First-principles data

With r²SCAN, we obtain for rhombohedral intermetallic HfNb$_{2}$Zn$_{6}$ [#166] a number of electrons in occupied 5d states per Hf atom of 3.7, an occupied Hf 5d band centre relative to E$_{F}$ of -2.16 eV, a number of electrons in occupied 4d states per Nb atom of 4.9, an occupied Nb 4d band centre relative to E$_{F}$ of -1.86 eV, a number of electrons in occupied 3d states per Zn atom of 9.9 and an occupied Zn 3d band centre relative to E$_{F}$ of -7.34 eV.
With r²SCAN, we obtain for tetragonal intermetallic RhPdPt$_{2}$ [#123] a number of electrons in occupied 4d states per Rh atom of 8.1, an occupied Rh 4d band centre relative to E$_{F}$ of -2.92 eV, a number of electrons in occupied 4d states per Pd atom of 9.2, an occupied Pd 4d band centre relative to E$_{F}$ of -2.76 eV, a number of electrons in occupied 5d states per Pt atom of 8.9 and an occupied Pt 5d band centre relative to E$_{F}$ of -3.41 eV.
Calculations on Ca10Si3O12(SO4)3F2 [P-6] with r²SCAN yield a number of electrons in occupied 3p states per Si atom of 0.9, an occupied Si 3p band center relative to the valence band maximum of -3.38 eV, a number of electrons in occupied 3p states per S atom of 1.2, an occupied S 3p band center relative to the valence band maximum of -7.85 eV, a number of electrons in occupied 2p states per O atom of 5.1 and an occupied O 2p band center relative to the valence band maximum of -3.06 eV.
With r²SCAN, we obtain for hexagonal intermetallic Mg$_{3}$RhAu$_{2}$Ga$_{3}$ [#189] a number of electrons in occupied 4p states per Ga atom of 2.6 and an occupied Ga 4p band centre relative to E$_{F}$ of -3.38 eV.